DFT results

compound	method	remark	result
SiH2OH(ads) on Ru(0001)	rev-vdW-DF2	a bond is so stretched that an adsorbate may be little more than its pieces; some starts fell apart, so it may be short-lived	minimum bond length from adsorbed-species silicon to surface ruthenium 2.34 Å; minimum bond length from adsorbed-species hydrogen to surface ruthenium 1.67 Å; internal O-H bond length of the adsorbate 0.97 Å; internal O-Si bond length of the adsorbate 1.64 Å; internal Si-H bond length of the adsorbate 1.84 Å
SiClCH3 adsorbed on Ru/Si-terminated CsCl-type RuSi(110)	rev-vdW-DF2	-	minimum bond length from adsorbed-species silicon to surface ruthenium 2.45 Å; shortest Si_ads–Si_surf distance 2.92 Å; internal C-H bond length of the adsorbate 1.10 Å; internal C-Si bond length of the adsorbate 1.88 Å; internal Si-Cl bond length of the adsorbate 2.12 Å